Simulation summary

[ωB97M-V//r2SCAN+rVV10] β-ZrF4(-111), reaction Zr* + 4 F* + 4 CH3OH(g) → Zr vacancy + Zr(OCH3)4(g) + 4 HF(g) at a top Zr atom (originally bonded to 6 F), 1.80 nm² cell (remark: r2SCAN+rVV10 missed its lab check on which materials etch): overall reaction energy per atom removed = 4.58 eV
[r2SCAN+rVV10] ScF3 bulk (Pm-3m), etch reaction ScF3(s) + 2 CH3COOH(g) → ScF(CH3COO)2(g) + 2 HF(g): overall reaction energy per atom removed = 3.13 eV
[ωB97M-V//r2SCAN+rVV10] CuCl bulk (F-43m), etch reaction CuCl(s) + N2H4(g) → CuCl(N2H4)(g) (remark: only r2SCAN+rVV10 has a lab check's verdict): overall reaction energy per atom removed = 0.62 eV
[HSE06-D3(BJ)//r2SCAN+rVV10] InF3 bulk (R-3c), etch reaction InF3(s) + Htfac(g) → InF2(tfac)(g) + HF(g) (tfac = trifluoroacetylacetonate) (remark: only r2SCAN+rVV10 has a lab check's verdict): overall reaction energy per atom removed = 2.49 eV
[rev-vdW-DF2//r2SCAN+rVV10] MgF2 (110) surface, reaction Mg* + 2 F* + 2 CH3SH(g) → Mg vacancy + Mg(SCH3)2(g) + 2 HF(g) at a top Mg atom (originally bonded to 5 F), 1.58 nm² cell (remark: r2SCAN+rVV10 missed its lab check on which materials etch): overall reaction energy per atom removed = 6.86 eV
[r2SCAN+rVV10] SrF2 (111) surface, reaction Sr* + 2 F* + en(g) → Sr vacancy + SrF2(en)(g) (en = ethylenediamine) at a top Sr atom (originally bonded to 7 F), 1.29 nm² cell (remark: not checked against measurements): overall reaction energy per atom removed = 5.35 eV
[HSE06-D3(BJ)//r2SCAN+rVV10] clean CaO(100), reaction Ca* + 2 Hhfac(g) → Ca vacancy holding 2 H + Ca(hfac)2(g) at a top Ca atom (originally bonded to 5 O), 1.37 nm² cell (remark: r2SCAN+rVV10 missed its lab check on which materials etch): overall reaction energy per atom removed = -0.82 eV
[rev-vdW-DF2//r2SCAN+rVV10] fluorinated α-Al2O3(0001) with 10.2×10¹⁴ F/cm², reaction Al* + 3 F* + 3 Hdmae(g) → Al vacancy + Al(dmae)3(g) + 3 HF(g) (dmae = 2-dimethylaminoethoxide) at a top Al atom (originally bonded to 3 F and 3 O), in a rebuilt form of the surface, 1.37 nm² cell (remark: r2SCAN+rVV10 missed its lab check on which materials etch; the surface has many rebuilt forms, and lower ones may exist): overall reaction energy per atom removed = 3.99 eV
[RPBE//r2SCAN+rVV10] bare α-Fe2O3(01-12), reaction Fe* + 3 Hhfac(g) → Fe vacancy holding 3 H + Fe(hfac)3(g) at a top Fe atom (originally bonded to 5 O), 1.35 nm² cell (remark: r2SCAN+rVV10 missed its lab check on which materials etch; another spin state is close in energy): overall reaction energy per atom removed = -0.67 eV
[r2SCAN+rVV10] bulk PbF2 (Fm-3m), etch reaction PbF2(s) + 2 pyridine(g) → PbF2(py)2(g) (py = pyridine): overall reaction energy per atom removed = 0.95 eV
[rev-vdW-DF2//r2SCAN+rVV10] CaF2(111), reaction Ca* + 2 F* + 2 C2H6(g) → Ca vacancy + Ca(C2H5)2(g) + 2 HF(g) at a top Ca atom (originally bonded to 7 F), 1.52 nm² cell (remark: r2SCAN+rVV10 missed its lab check on which materials etch): overall reaction energy per atom removed = 11.62 eV
[ωB97M-V//r2SCAN+rVV10] β-ZrF4 (-111) surface, reaction Zr* + 4 F* + 2 NH3(g) → Zr vacancy + ZrF4(NH3)2(g) at a top Zr atom (originally bonded to 6 F), 1.80 nm² cell (remark: not checked against measurements): overall reaction energy per atom removed = 0.84 eV